Simulation summary

Crystal  Functional  Remark  Forward barrier Ea,fwd, referenced to the adsorbed reactant [eV]
elementary step Mo(C2H4)I3* + * → MoI3* + C2H4* on Mo(110)  rev-vdW-DF2  this method missed its lab check; the barrier may be far too high, as the path may not begin at the reactant's lowest pose; only an estimate, as no saddle converged  0.63
CCHCHC(C)CHC* → CCHCHCCHC* + C* on Ru(0001)  r2SCAN+rVV10//rev-vdW-DF2  the same calculation in rev-vdW-DF2 missed its lab check  1.05